Simulation summary

Calculations on tetragonal (P42/nmc) ZrO2 with Ce on 6.25% of the cation sites (clamped to the polar phase's (001) plane at -2% biaxial strain, in its own lowest orientation, one quasi-random Zr30Ce2O64 cell) with r2SCAN (remark: not checked against measurements) yield a shortest edge of the pseudocubic cell of 4.997 Å, a middle edge of the pseudocubic cell of 5.157 Å and a longest edge of the pseudocubic cell of 5.199 Å.
Calculations on the gas-phase reaction Rh(EtCp)(cod) + NH3 → Rh(NH2)(cod) + EtCpH (cod: 1,5-cyclooctadiene) with r2SCAN-D4//PBE0-D3(BJ) (remark: not checked against measurements; the saddle lies below the separated products; the barrier from the reactants' complex may be much higher) yield an activation enthalpy at 298 K (one step, from separated reactants) of 125.9 kJ/mol.
With r2SCAN on r2SCAN+rVV10 geometries, we obtain for the reaction Si-N + NH3 → Si-NH2 + H-N of one molecule with one Si-N bond in amorphous hydrogenated silicon carbonitride (a-SiCN:H) containing 21 at.% hydrogen (Si$_{46}$N$_{32}$C$_{26}$H$_{28}$ model) (for one typical Si–N bond of length 1.86 Å, Si bound to 2 N and 2 C, departing N bound to 3 Si, Si–N–Si angles of 117° and 128° to this bond) (remark: not checked against measurements; the glass is a bond-switching model; other bonds change too; this glass's gap and easiest reactions may be those of defects; counted from a lower form of the glass) an energy of the molecule beside the bond before it reacts (relative to the free gas and the empty glass) of -0.31 eV.
Calculations on a Ga atom (neighbours O at 1.82, 1.86 and 1.87 Å; nearest metal Zn at 2.63 Å; 1.84 Å from the defect) with the most spin in its sphere at an O vacancy (charge +1; the missing O was bonded to 2 In, 1 Ga and 1 Zn; nearest metals Ga at 1.8 Å, Zn at 2.0 Å, In at 2.5 Å, In at 3.0 Å and Ga at 3.5 Å) in amorphous 5:1:3 indium-gallium-zinc oxide with LAK on r2SCAN geometries (remark: a learned potential made the glass; this form is never the stable one in HSE06) yield a net s spin on the atom (in its PAW sphere) of 0.074 electrons, a net p spin on the atom (in its PAW sphere) of 0.110 electrons and a net d spin on the atom (in its PAW sphere) of 0.007 electrons.